DFT results

aqueous [Ta(C2H6O7P2)(OH)3(H2O)], octahedral, singlet, ligand bound by 2 phosphoryl O, protonated at alcohol O and phosphoryl O ×2; ligand, in any protonation state: 1-hydroxyethane-1,1-diphosphonate / ωB97M-V/SMD//B3LYP-D4 with no outer waters / Wiberg bond order from Ta to the ligand's phosphoryl O 0.56 / lowest Wiberg bond order from Ta to hydroxide 0.95 / highest Wiberg bond order from Ta to hydroxide 1.05 / Wiberg bond order from Ta to water 0.33